First-principles data

Formula & Symmetry & System & Method & Isotropic average of the lattice thermal conductivity at 600 K at the r2SCAN level [W/m·K] & Lattice contribution to the thermal conductivity along the least conducting axis at 600 K, calculated by solving the BTE with the r²SCAN functional [W/m·K] & Ratio of maximum to minimum directional lattice thermal conductivity at 600 K from the Boltzmann transport equation with the r2SCAN functional & Mean ratio of phonon line width to phonon frequency at 600 K (DFT-BTE, r2SCAN) [%] & off-diagonal fraction κ$_{OD}$/κ$_L$ at 600 K (BTE, r2SCAN) [%] \\
\hline
tetragonal O$_2$Si & I$\bar{4}$2d & temperature: 600 & Boltzmann equation in r2SCAN & 4.9 & 4.84 & 1.01 & 5.90 & 16.00 \\
Y3Ga3Al2O12 & Ia-3d & temperature: 600 & Boltzmann equation in r2SCAN & 4.8 & 4.82 & 1.00 & 3.40 & 25.22 \\